Computed values

With Stillinger-Weber (force field), we obtain for Cd2ZnSe2Te in I-4m2 an elastic tensor component C<sub>44</sub> of 27.52 GPa, a Hill-averaged Poisson ratio of 0.300, a v<sub>L</sub> (polycrystal) of 3.820 km/s, a shear sound speed (polycrystalline) of 2.042 km/s and a θ<sub>D</sub> from elastic constants of 224.2 K.

Calculations on hexagonal TiIrGa in No. 194 with MACE-MPA-0 (machine-learned potential) yield an elastic tensor component C<sub>44</sub> of 22.62 GPa, a Hill-averaged Poisson ratio of 0.385, a v<sub>L</sub> (polycrystal) of 4.327 km/s, a shear sound speed (polycrystalline) of 1.875 km/s and a θ<sub>D</sub> from elastic constants of 255.8 K.

With PET-OMat-S (machine-learned potential), we obtain for tetragonal AuInGeSe<sub>4</sub> in No. 82 an elastic tensor component C<sub>44</sub> of 22.07 GPa, a Hill-averaged Poisson ratio of 0.231, a v<sub>L</sub> (polycrystal) of 2.973 km/s, a shear sound speed (polycrystalline) of 1.758 km/s and a θ<sub>D</sub> from elastic constants of 192.7 K.

Calculations on tetragonal MoPd<sub>4</sub> in No. 87 with MACE-MPA-0 (machine-learned potential) yield an elastic tensor component C<sub>44</sub> of 113.0 GPa, a Hill-averaged Poisson ratio of 0.321, a v<sub>L</sub> (polycrystal) of 5.132 km/s, a shear sound speed (polycrystalline) of 2.637 km/s and a θ<sub>D</sub> from elastic constants of 354.3 K.

With SevenNet-l3i5 (machine-learned potential), we obtain for hexagonal Ta<sub>6</sub>NiAs<sub>2</sub> in No. 189 an elastic tensor component C<sub>44</sub> of 53.40 GPa, a Hill-averaged Poisson ratio of 0.394, a v<sub>L</sub> (polycrystal) of 4.252 km/s, a shear sound speed (polycrystalline) of 1.778 km/s and a θ<sub>D</sub> from elastic constants of 234.3 K.

With r²SCAN, we obtain for trigonal CoCu in No. 164 an elastic tensor component C<sub>44</sub> of 10.13 GPa and a maximum site-projected spin moment of 2.015 μ_B.

With MACE-MPA-0 (machine-learned potential), we obtain for hexagonal RbPuCO<sub>5</sub> in No. 194 an elastic tensor component C<sub>44</sub> of 15.00 GPa, a Hill-averaged Poisson ratio of 0.245, a v<sub>L</sub> (polycrystal) of 3.425 km/s, a shear sound speed (polycrystalline) of 1.990 km/s and a θ<sub>D</sub> from elastic constants of 258.2 K.

Calculations on rhombohedral Cd<sub>3</sub>Be<sub>2</sub>Se<sub>4</sub>Te in No. 160 with PET-OMAD-S+D3(BJ) (machine-learned potential) yield an elastic tensor component C<sub>44</sub> of 16.73 GPa, a Hill-averaged Poisson ratio of 0.353, a v<sub>L</sub> (polycrystal) of 3.820 km/s, a shear sound speed (polycrystalline) of 1.823 km/s and a θ<sub>D</sub> from elastic constants of 212.7 K.

With PET-MAD-S 1.6 (machine-learned potential), we obtain for rhombohedral La<sub>4</sub>Tl<sub>3</sub> in No. 148 an elastic tensor component C<sub>44</sub> of 14.37 GPa, a Hill-averaged Poisson ratio of 0.357, a v<sub>L</sub> (polycrystal) of 2.722 km/s, a shear sound speed (polycrystalline) of 1.285 km/s and a θ<sub>D</sub> from elastic constants of 136.5 K.

Calculations on tetragonal Ru<sub>6</sub>CoSi<sub>7</sub> in No. 123 with MACE-MPA-0 (machine-learned potential) yield an elastic tensor component C<sub>44</sub> of 83.40 GPa, a Hill-averaged Poisson ratio of 0.337, a v<sub>L</sub> (polycrystal) of 7.317 km/s, a shear sound speed (polycrystalline) of 3.625 km/s and a θ<sub>D</sub> from elastic constants of 524.2 K.

With EAM (force field), we obtain for tetragonal Ti<sub>6</sub>CoPd in No. 139 an elastic tensor component C<sub>44</sub> of 77.97 GPa, a Hill-averaged Poisson ratio of 0.393, a v<sub>L</sub> (polycrystal) of 5.442 km/s, a shear sound speed (polycrystalline) of 2.288 km/s and a θ<sub>D</sub> from elastic constants of 301.0 K.

With MACE-MPA-0 (machine-learned potential), we obtain for Pd8CuAg in P4/m an elastic tensor component C<sub>44</sub> of 74.11 GPa, a Hill-averaged Poisson ratio of 0.345, a v<sub>L</sub> (polycrystal) of 4.273 km/s, a shear sound speed (polycrystalline) of 2.078 km/s and a θ<sub>D</sub> from elastic constants of 279.2 K.